| Compound | Functional | Transition-state N–C bond length for the bond being broken [Å] | Imaginary frequency of the transition state (magnitude, rigid slab) [cm^-1] | Bader charge on the adsorbate in the transition state (net) [e] | Zero-point energy contribution to the forward activation barrier [eV] |
|---|---|---|---|---|---|
| *CH2CH2N(CH2)CH2 → *CH2CH2NCH2 + *CH2 on the Al-terminated (10-11) facet of Ni2Al3 | rev-vdW-DF2 | 2.41 | 174 | -2.81 | -0.15 |